Benchmark for calcium ferrite-type SrSc2O4

### Density
| source | value | notes |
|---|---|---|
| DFT-r2SCAN | 4.6 g/cm³ | calculated |
| DFT-HSE06 | 4.61 g/cm³ | calculated |
| DFT-PBEsol | 4.68 g/cm³ | calculated |
| SCAN | 4.63 g/cm³ | calculated |
| experiment | 4.59 g/cm³ | - |